Computed values

According to r²SCAN+rVV10, F3 Mo1 O4 V1 (Cmc21) has a magnetic moment per atom of 0.0 μB/atom.

According to PBE, F4 Mn1 Ni1 (Cmmm) has a magnetic moment per atom of 0.5 μB/atom.

At the r²SCAN+rVV10 level, Ba1 Cl6 Pb2 (P3) shows a magnetic moment per atom of 0.0 μB/atom.

At the r²SCAN+rVV10 level, As2 Fe1 Li1 Rb2 (P-4m2) shows a magnetic moment per atom of 0.0 μB/atom.

According to r²SCAN+U, Au3 F6 Fe1 (P-31m) has a magnetic moment per atom of 0.0 μB/atom.

According to r2SCAN, ThCo2 (Cmmm) has a magnetic moment per atom of 0.0 μB/atom.

At the r2SCAN level, La5Mg4Al (P4/m) shows a magnetic moment per atom of 0.0 μB/atom.

According to r²SCAN+rVV10, F6 K1 Ta1 (P42/mcm) has a magnetic moment per atom of 0.0 μB/atom.